Calculated properties

Within r²SCAN+rVV10, hafnium substituting for zirconium (14-fold site) in Zr3Pt5 intermetallic (space group P4/mmm, No. 123) (1 out of 12) is found to have a density of states within about 0.4 eV of the Fermi level of 0.423 states/eV per atom.